Simulation summary

InP (F-43m) with 6.25% of the In atoms replaced by C (1.2×10²¹ cm⁻³) (periodic array of neutral dopants, at the undoped r2SCAN+rVV10 lattice, site symmetry 3m, no spin-orbit coupling) was studied in LAK on r2SCAN geometries (remark: not checked against measurements; another form is close in energy, and other methods may prefer it), where its spin magnetic moment per dopant atom equals 1 μB, its atom-resolved magnetic moment M(C) equals 0.34 μB and its magnetic moment on the ligands of C equals 0.01 μB.

Within PW6B95-D3(BJ)//ωB97X-D3(BJ), the complex of TaBr₄Cl with AlBrCl₂ formed when TaBr₅ and AlCl₃ exchange ligands in the gas phase (singlet state) (remark: not checked against measurements) is found to have a 298 K enthalpy referenced to the isolated reactants of -103.0 kJ/mol.

an m-HfO₂ (010) slab in vacuum (P21/c, 6 cation layers) (after adsorption of 1 HF per 26 Å² on each of the two surfaces) was studied in r2SCAN+rVV10 (remark: not checked against measurements), where its surface relaxation of the metal-layer spacing d_1,2 compared with the bulk crystal (first layer outermost, mean of both surfaces) equals 0.1 %, its surface relaxation of the metal-layer spacing d_2,3 compared with the bulk crystal (first layer outermost, mean of both surfaces) equals 0.3 % and its surface relaxation of the metal-layer spacing d_3,4 compared with the bulk crystal (first layer outermost, mean of both surfaces) equals -0.1 %.

Within PBE0-D3(BJ), the gas-phase reaction NbCl4(SH) → NbCl4 + SH (remark: not checked against measurements) is found to have an enthalpy of bond dissociation at 298 K of 213.8 kJ/mol and a reaction entropy at 298 K and 1 bar of 159 J/(mol K).

A Ta atom (bonded to 5 N at 2.04 to 2.31 Å; 2.0 Å from the defect's centre; in the electrode's outer plane) at an O vacancy (2.0 Å into the amorphous Al2O3 from the electrode's outer plane) in a stack of amorphous Al₂O₃ layer between (001)-oriented TaN electrodes with an additional 4.8 oxygen atoms per square nanometre was studied in PBEsol ΔSCF on r2SCAN geometries (remark: atoms' shifts narrowly missed their lab check; one small model of the interface; the stack has a lower, rebuilt form; a lower structure may be missing), where its ΔEB(Ta 4f) relative to the same atom in the defect-free system equals -0.65 eV, its initial-state Ta 4f binding energy shift relative to the same atom in the defect-free structure equals -0.41 eV and its final-state relaxation contribution to the Ta 4f BE shift vs. the same atom with no defect equals -0.24 eV.

Within ωB97X-D3(BJ), gaseous [MgF2]2 (name: magnesium difluoride dimer) is found to have a zero-point energy of 0.270 eV, a min. harmonic vib. freq. of 43 cm⁻¹ and a highest ν_harm of 792 cm⁻¹.

A surface Ti atom (bonded to 5 N, and to N of the adsorbate; level with the adsorbate-free surface's top heavy atom; one of 2 alike) beside the adsorbed product of the step HfCp(NMe2)3 → Hf(C5H5)(NMe2)2* + NMe2* on bare TiN(100) (coverage 0.86 per nm²) was studied in PBEsol ΔSCF on r2SCAN+rVV10 geometries (remark: its lab check passed, but had no case like this; the program warned about the relaxation's electronic state; the product may have lower forms), where its binding energy offset of the titanium 2p3/2 photoemission peak from the substrate's own peak equals -0.03 eV.

Within r2SCAN+rVV10//rev-vdW-DF2, the dissociation of adsorbed SiO into adsorbed O and adsorbed Si on the Si-terminated NiSi₂(111) surface (remark: the same calculation in rev-vdW-DF2 missed its lab check) is found to have an activation energy from the adsorbed reactant of 1.90 eV and a transition-state energy relative to the gas-phase reactant of -1.08 eV.

Within DFT-HSE06, substitutional Y at the Al site in amorphous Al₂O₃ between two Mo(110) electrodes (at interface 1, 2.7 Å from the electrode's outer plane, bonded to 4 O, 8.9×10¹³ per cm²) (remark: one site in one model; includes a wider rearrangement of the stack; another form of the defect shifts it differently; only its sign was checked against measurements) is found to have a ΔΦB,n (> 0 when the effective work function increases) of 0.33 eV.

NHN* → N₂* + H* on W(110) was studied in RPBE//rev-vdW-DF2 (remark: not checked against measurements), where its reaction energy at infinite separation of the adsorbed species equals -0.37 eV.

a peroxide defect formed by hole self-trapping (charge state +2) in amorphous In-Ga-Zn-O (In:Ga:Zn = 1:3:2) (on atoms up to a few Å from a valence-band-edge O atom initially bound to Ga at 1.82 Å and to Zn at 1.91 and 2.07 Å, Fermi energy at the conduction band edge, with respect to the perfect film) was studied in HISS (remark: a learned potential made the glass; not checked against measurements, and a related check on crystals missed; one site in one model), where its formation energy in charge state +2 equals 5.05 eV.

The point defect Feᵢ in 4H-SiC (most stable geometry for each charge state) was studied in DFT-r2SCAN (remark: not checked against measurements), where its ε(2+/1+) − Ev equals 0.80 eV, its pressure dependence of the (+2/+1) level above EV, d(ET − EV)/dP equals 25 meV/GPa and its ∂(E_CBM − ε(+2/+1))/∂P equals -22 meV/GPa.

Within r2SCAN+rVV10, tricarbonyl(trimethylenemethane)ruthenium adsorbed on a full inhibitor layer of aniline (bound by aniline → C6H6N* + H*; 2.7 per nm²), less one molecule per cell, on clean NiSi(010) (Pnma setting, b the shortest axis) (1.13 nm² periodic slab model) (remark: not checked against measurements; the slab has a lower form) is found to have an adsorption energy of the intact molecule, negative when bound of -0.86 eV.

Within harmonic transition-state theory on RPBE//rev-vdW-DF2, the surface reaction hfac(ads) → CF₂C(O)CHC(CF₃)O(ads) + F(ads) on Ru(0001) (hfac: hexafluoroacetylacetonate) is found to have a log10 of the forward rate constant in s⁻¹ at 200 °C of 5.3, a log10 of the forward rate constant in s⁻¹ at 300 °C of 6.7, a log10 of the forward rate constant in s⁻¹ at 400 °C of 7.7 and a log10(k_rev/s⁻¹) at 300 °C, per site at unit coverages of 1.4.

Within DFT-PBEsol, off-center substitutional Cl at the Al site in ScAl₂ (space group #227) (remark: not checked against measurements) is found to have a relative formation energy of Cl (most stable site = 0) under extreme Al-rich conditions, at which a native defect forms at no energy cost of 1.02 eV, a relative formation energy of Cl (most stable site = 0) under extreme Sc-rich conditions, at which a native defect forms at no energy cost of 0.00 eV and a defect formation energy relative to the lowest-energy Cl site, with chemical potentials halfway between their extremes of 0.00 eV.

the gas-phase dissociation Ni(CO)2(NH3) → Ni(CO)(NH3) + CO was studied in PBE0-D3(BJ)//ωB97X-D3(BJ) (remark: not checked against measurements), where its bond dissociation energy at 0 K equals 1.21 eV.